With DFT (r2SCAN), we obtain for Si substituting for W in SrWO4 (C2/c) (1 in 4) a cell spin magnetic moment of 2 Bohr magnetons and a maximum local spin moment of 0.482 Bohr magnetons.

With DFT (PBEsol), we obtain for tetragonal VW₂GeSi₅ (110) (I4mm) (slab thickness = 6.8 Å) an E_vac − E_F of 4.35 eV.

Calculations on the (001) surface of VAlF5 (Immm) (11.3 Å film) with DFT (PBEsol) yield an electron affinity (EA) of 5.06 eV.

With DFT (r2SCAN), we obtain for a neutral silver-on-strontium antisite (Ag_Sr) in tetragonal SrAg₂Te₂ (I4/mmm) (25-atom cell, μ_i = μ_i(pure element)) a defect formation energy of 4.57 eV.